Simulation summary

Calculations on polar orthorhombic (Pca21) ZrO2 with Y on 12.5% of the cation sites and F on 6.25% of the anion sites (stress-free, one quasi-random Zr28Y4O60F4 cell, uniform polarization reversal through the tetragonal structure) with PBEsol (remark: the same calculation in r2SCAN+rVV10 missed its lab check; the tetragonal structure is distorted; real films switch at far lower fields) yield an intrinsic coercive field from the path's steepest slope (forward) of 13.9 MV/cm and an intrinsic coercive field from the path's steepest slope (backward) of 8.8 MV/cm.

Calculations on wurtzite GaN with Mg on 16.7% of the cation sites and Si on 16.7% of the cation sites (stress-free, one quasi-random Ga32Mg8Si8N48 cell, uniform polarization reversal through the layered hexagonal structure) with LDA (remark: the same calculation in r2SCAN+rVV10 missed its lab check; real films switch at far lower fields) yield an intrinsic coercive field from the path's steepest slope (forward) of 41.6 MV/cm and an intrinsic coercive field from the path's steepest slope (backward) of 42.6 MV/cm.

With r2SCAN+rVV10, we obtain for polar orthorhombic (space group No. 29) HfO2 with Ca on 3.12% of cation sites, compensating V_O on 1.56% and uncompensated V_O on 1.56% of O sites (stress-free, one quasi-random Hf31CaO62 cell, uniform polarization reversal through the tetragonal structure) (remark: this method missed its lab check; real films switch at far lower fields) an intrinsic coercive field from the path's steepest slope (forward) of 15.3 MV/cm and an intrinsic coercive field from the path's steepest slope (backward) of 13.2 MV/cm.

With PBEsol, we obtain for polar orthorhombic (Pca21) HfO2 ((001) film at +1% biaxial strain, uniform polarization reversal through the tetragonal structure) (remark: the same calculation in r2SCAN+rVV10 missed its lab check; real films switch at far lower fields) an intrinsic coercive field from the path's steepest slope (forward) of 17.2 MV/cm and an intrinsic coercive field from the path's steepest slope (backward) of 17.0 MV/cm.

Calculations on polar orthorhombic HfO2 (space group 29) with cation-site Mg at 3.12% and compensating O vacancies on 1.56% of the O sublattice ((001) film at -1% biaxial strain, one quasi-random Hf31MgO63 cell, uniform polarization reversal with oxygen crossing the cation planes, through Pbcm) with r²SCAN (remark: the same calculation in r2SCAN+rVV10 missed its lab check; real films switch at far lower fields) yield an intrinsic coercive field from the path's steepest slope (forward) of 18.2 MV/cm and an intrinsic coercive field from the path's steepest slope (backward) of 18.1 MV/cm.

With r²SCAN, we obtain for Pca2₁ HfO2 with 3.12% Te on the cation sites (stress-free, one quasi-random Hf31TeO64 cell, uniform polarization reversal with oxygen crossing the cation planes, through Pbcm) (remark: the same calculation in r2SCAN+rVV10 missed its lab check; real films switch at far lower fields) an intrinsic coercive field from the path's steepest slope (forward) of 19.2 MV/cm and an intrinsic coercive field from the path's steepest slope (backward) of 19.4 MV/cm.

Calculations on wurtzite AlN with Lu on 8.33% of the cation sites ((0001) film at +1% biaxial strain, one quasi-random Al44Lu4N48 cell, uniform polarization reversal through the layered hexagonal structure) with r2SCAN+rVV10 (remark: this method missed its lab check; real films switch at far lower fields) yield an intrinsic coercive field from the path's steepest slope (forward) of 31.5 MV/cm and an intrinsic coercive field from the path's steepest slope (backward) of 31.5 MV/cm.

Calculations on w-Al0.75Sc0.25N with Be at 18.8% of the metal sites and charge-balancing vacancies at 6.25% of the N sites (stress-free, one quasi-random Al27Sc12Be9N45 cell, uniform polarization reversal through the layered hexagonal structure) with LDA (remark: the same calculation in r2SCAN+rVV10 missed its lab check; real films switch at far lower fields) yield an intrinsic coercive field from the path's steepest slope (forward) of 8.8 MV/cm and an intrinsic coercive field from the path's steepest slope (backward) of 9.7 MV/cm.

With PBEsol, we obtain for wurtzite AlN with Sc on 25% of the cation sites (stress-free, one quasi-random Al36Sc12N48 cell, uniform polarization reversal through the layered hexagonal structure) (remark: the same calculation in r2SCAN+rVV10 missed its lab check; real films switch at far lower fields) an intrinsic coercive field from the path's steepest slope (forward) of 13.5 MV/cm and an intrinsic coercive field from the path's steepest slope (backward) of 13.0 MV/cm.

Calculations on polar orthorhombic (Pca21) HfO2 with Bi on 6.25% of the cation sites and compensating vacancies on 1.56% of the O sites (stress-free, one quasi-random Hf30Bi2O63 cell, uniform polarization reversal with oxygen crossing the cation planes, through Pbcm) with r²SCAN (remark: the same calculation in r2SCAN+rVV10 missed its lab check; real films switch at far lower fields) yield an intrinsic coercive field from the path's steepest slope (forward) of 19.6 MV/cm and an intrinsic coercive field from the path's steepest slope (backward) of 17.4 MV/cm.

Calculations on polar orthorhombic (Pca21) HfO2 with Si on 6.25% of the cation sites ((001) film at -2% biaxial strain, one quasi-random Hf30Si2O64 cell, uniform polarization reversal with the polar and spacer layers swapping roles) with LDA (remark: the same calculation in r2SCAN+rVV10 missed its lab check; real films switch at far lower fields) yield an intrinsic coercive field from the path's steepest slope (forward) of 12.5 MV/cm and an intrinsic coercive field from the path's steepest slope (backward) of 12.5 MV/cm.

Calculations on w-Al0.75Sc0.25N:(Mg,O) with Mg substituting 2.08% of cations and O substituting 2.08% of anions (stress-free, one quasi-random Al35Sc12MgN47O cell, uniform polarization reversal through the layered hexagonal structure) with LDA (remark: the same calculation in r2SCAN+rVV10 missed its lab check; real films switch at far lower fields) yield an intrinsic coercive field from the path's steepest slope (forward) of 12.7 MV/cm and an intrinsic coercive field from the path's steepest slope (backward) of 12.5 MV/cm.

Calculations on polar orthorhombic (Pca21) ZrO2 with Ca on 3.12% of the cation sites and compensating vacancies on 1.56% of the O sites ((001) film at +2% biaxial strain, one quasi-random Zr31CaO63 cell, uniform polarization reversal with oxygen crossing the cation planes, through Pbcm) with r2SCAN+rVV10 (remark: this method missed its lab check; real films switch at far lower fields) yield an intrinsic coercive field from the path's steepest slope (forward) of 14.2 MV/cm and an intrinsic coercive field from the path's steepest slope (backward) of 14.2 MV/cm.

With r²SCAN, we obtain for charge-compensated Y/Sc co-doped polar orthorhombic ZrO2 (Pca2_1) with Y on 6.25% and Sc on 6.25% of cation sites and vacancies on 3.12% of O sites (stress-free, one quasi-random Zr28Y2Sc2O62 cell, uniform polarization reversal with oxygen crossing the cation planes, through Pbcm) (remark: the same calculation in r2SCAN+rVV10 missed its lab check; a more distorted form of the stress-free polar phase is lower; real films switch at far lower fields) an intrinsic coercive field from the path's steepest slope (forward) of 17.9 MV/cm and an intrinsic coercive field from the path's steepest slope (backward) of 17.9 MV/cm.

With LDA, we obtain for polar orthorhombic Hf0.5Zr0.5O2 (space group 29) with cation-site Y at 6.25% and compensating O vacancies on 1.56% of the O sublattice ((001) film at +1% biaxial strain, one quasi-random Hf15Zr15Y2O63 cell, uniform polarization reversal with the polar and spacer layers swapping roles) (remark: the same calculation in r2SCAN+rVV10 missed its lab check; real films switch at far lower fields) an intrinsic coercive field from the path's steepest slope (forward) of 16.5 MV/cm and an intrinsic coercive field from the path's steepest slope (backward) of 21.0 MV/cm.

Calculations on polar orthorhombic (Pca21) HfO2 with Ti on 12.5% of the cation sites (stress-free, one quasi-random Hf28Ti4O64 cell, uniform polarization reversal through the tetragonal structure) with PBEsol (remark: the same calculation in r2SCAN+rVV10 missed its lab check; the tetragonal structure is distorted; real films switch at far lower fields) yield an intrinsic coercive field from the path's steepest slope (forward) of 9.5 MV/cm and an intrinsic coercive field from the path's steepest slope (backward) of 16.2 MV/cm.

Calculations on B and Lu co-doped wurtzite AlN (8.33% and 8.33% of cation sites, respectively) (stress-free, one quasi-random Al40B4Lu4N48 cell, uniform polarization reversal through the layered hexagonal structure) with r2SCAN+rVV10 (remark: this method missed its lab check; real films switch at far lower fields) yield an intrinsic coercive field from the path's steepest slope (forward) of 29.4 MV/cm and an intrinsic coercive field from the path's steepest slope (backward) of 31.7 MV/cm.

With LDA, we obtain for polar orthorhombic (Pca21) Hf0.5Zr0.5O2 with Lu on 3.12% of the cation sites and Ta on 3.12% of the cation sites (stress-free, one quasi-random Hf15Zr15LuTaO64 cell, uniform polarization reversal through the tetragonal structure) (remark: the same calculation in r2SCAN+rVV10 missed its lab check; real films switch at far lower fields) an intrinsic coercive field from the path's steepest slope (forward) of 14.5 MV/cm and an intrinsic coercive field from the path's steepest slope (backward) of 14.5 MV/cm.

With r²SCAN, we obtain for La,W-codoped polar orthorhombic HfO2 (Pca2₁) with 6.25% La and 3.12% W on the cation sites (stress-free, one quasi-random Hf29La2WO64 cell, uniform polarization reversal through the tetragonal structure) (remark: the same calculation in r2SCAN+rVV10 missed its lab check; real films switch at far lower fields) an intrinsic coercive field from the path's steepest slope (forward) of 11.0 MV/cm and an intrinsic coercive field from the path's steepest slope (backward) of 11.9 MV/cm.

Calculations on Pca2₁ Hf0.5Zr0.5O2 with 6.25% Ti on the cation sites ((111) film at -2% biaxial strain, one quasi-random Hf15Zr15Ti2O64 cell, uniform polarization reversal with oxygen crossing the cation planes, through Pbcm) with LDA (remark: the same calculation in r2SCAN+rVV10 missed its lab check; real films switch at far lower fields) yield an intrinsic coercive field from the path's steepest slope (forward) of 15.4 MV/cm and an intrinsic coercive field from the path's steepest slope (backward) of 15.0 MV/cm.

Calculations on charge-compensated La/Ce co-doped polar orthorhombic ZrO2 (Pca2_1) with La on 6.25% and Ce on 3.12% of cation sites and vacancies on 1.56% of O sites (stress-free, one quasi-random Zr29La2CeO63 cell, uniform polarization reversal with oxygen crossing the cation planes, through Pbcm) with r²SCAN (remark: the same calculation in r2SCAN+rVV10 missed its lab check; real films switch at far lower fields) yield an intrinsic coercive field from the path's steepest slope (forward) of 14.2 MV/cm and an intrinsic coercive field from the path's steepest slope (backward) of 14.3 MV/cm.

With LDA, we obtain for HfO2:Zr in the polar orthorhombic phase at 75% cation substitution, the dopants filling adjacent (100) cation planes in turn (stress-free, Zr24Hf8O64 cell, uniform polarization reversal with oxygen crossing the cation planes, through Pbcm) (remark: the same calculation in r2SCAN+rVV10 missed its lab check; real films switch at far lower fields) an intrinsic coercive field from the path's steepest slope (forward) of 15.2 MV/cm and an intrinsic coercive field from the path's steepest slope (backward) of 15.2 MV/cm.

With LDA, we obtain for In,Nb-codoped polar orthorhombic HfO2 (Pca2₁) with 6.25% In and 6.25% Nb on the cation sites (stress-free, one quasi-random Hf28In2Nb2O64 cell, uniform polarization reversal with the polar and spacer layers swapping roles) (remark: the same calculation in r2SCAN+rVV10 missed its lab check; real films switch at far lower fields) an intrinsic coercive field from the path's steepest slope (forward) of 18.9 MV/cm and an intrinsic coercive field from the path's steepest slope (backward) of 19.2 MV/cm.

Calculations on Pca2₁ Hf0.5Zr0.5O2 with 6.25% Ce on the cation sites ((001) film at -3% biaxial strain, one quasi-random Hf15Zr15Ce2O64 cell, uniform polarization reversal with oxygen crossing the cation planes, through Pbcm) with PBEsol (remark: the same calculation in r2SCAN+rVV10 missed its lab check; real films switch at far lower fields) yield an intrinsic coercive field from the path's steepest slope (forward) of 22.9 MV/cm and an intrinsic coercive field from the path's steepest slope (backward) of 17.7 MV/cm.